Simulation summary

- La4PdO7 in C2/m, ε_[100] = -1.5%, uniaxial: DFT (r2SCAN) first-shell O bond distance (max.) 2.482 Å, mean transverse strain ε_trans 0.611 %
- WRh in Pmma: hybrid DFT (HSE06) formation enthalpy -0.22 eV atom⁻¹
- Rb2SiAsP in Ima2: DFT (r2SCAN) formation enthalpy -0.59 eV atom⁻¹
- ScZrTaO6 in P-31c, at the lattice parameters of ScTiTaO6: hybrid DFT (HSE06) electron effective mass m* 1.13 m_e